GGA-PBEsol gives the (110) surface of CoNi3Cu2 (space group P4mm) (5.2 Å film) a largest atomic spin magnetic moment of 1.911 μB.
As measured, NiTiO3 (R-3) has an ordered moment of 2.3 μB (for Ni, neutron diffraction). BEEF-vdW gives ilmenite NiTiO3 (space group R-3) a largest atomic spin magnetic moment of 1.532 μB.
HSE12s gives Mo substituting for V (site 1 of 2) in LiPVO4F (space group P-1) (25% Mo) (remark: doubtful: differences from other cells or methods may come from unequal k-meshes, smearings or other settings) a largest atomic spin magnetic moment of 1.994 μB.
optB88-vdW gives a Mn<sub>2</sub>ZrWO<sub>8</sub>(010) slab (space group Cmmm) (10.5 Å slab) (remark: not the ground state) a largest atomic spin magnetic moment of 3.611 μB.
In experiments on CsMnBr3 (P63/mmc), the ordered moment is 3.5 μB (CsNiCl3 type, for Mn, 4.5 K). r2SCAN+SOC gives CsMnBr<sub>3</sub> (space group P6<sub>3</sub>/mmc) (remark: not the ground state) a largest atomic spin magnetic moment of 4.504 μB and a max. abs. orbital moment on a single atom of 0.006 μB.
GGA-PBEsol predicts that a Ge2 Nd1 Rh2(100) slab (space group #139) (6.2 Å film) has a largest atomic spin magnetic moment of 3.484 μB.
HISS predicts that CsKNaUCl6 (space group F-43m) has a largest atomic spin magnetic moment of 2.690 μB.
GGA-PBEsol predicts that MnSbS<sub>2</sub>Br (space group C2/m) has a largest atomic spin magnetic moment of 4.313 μB.
GGA-PBEsol gives Zr<sub>8</sub>CrFe<sub>2</sub>Pt (space group C222) (remark: doubtful) a largest atomic spin magnetic moment of 0.437 μB.
r2SCAN+D3(BJ)-ATM gives a Ga substitutional on Zn (GaZn) in RbZn<sub>2</sub>BO<sub>3</sub>Br<sub>2</sub> (space group R32) (1-in-8 replacement) (remark: doubtful: the result may have an error that comes from the set-up or the analysis) a largest atomic spin magnetic moment of 0.202 μB.
N12-SX gives a neutral H interstitial in ScAgH4Cr2O10 (space group P-1) (36-atom cell) (remark: doubtful: differences from other cells or methods may come from unequal k-meshes, smearings or other settings) a largest atomic spin magnetic moment of 0.854 μB.
HSEsol predicts that a neutral F vacancy in Cs2HfF4Cl2 (space group C2/m) (36-atom cell) (remark: doubtful: differences from other cells or methods may come from unequal k-meshes, smearings or other settings) has a largest atomic spin magnetic moment of 0.225 μB.
AM05 predicts that Pd<sub>2</sub>CoCuO<sub>4</sub> (space group P2/m) (remark: doubtful: the smearing may have much effect on the result) has a largest atomic spin magnetic moment of 0.002 μB.
r²SCAN gives a Mo substitutional on Cu (MoCu) in 3R-CuGaO<sub>2</sub> (14.3% Mo-doped) (remark: doubtful: the result may have an error that comes from the set-up or the analysis) a largest atomic spin magnetic moment of 2.405 μB.
r2SCAN+D3(BJ)-ATM predicts that Cd<sub>18</sub>SnSe<sub>17</sub> (space group R3m) has a largest atomic spin magnetic moment of 0.501 μB.
HSE gives the (10-11) surface of CoPt2O6 (space group P-31m) (12.0 Å film) a largest atomic spin magnetic moment of 3.101 μB.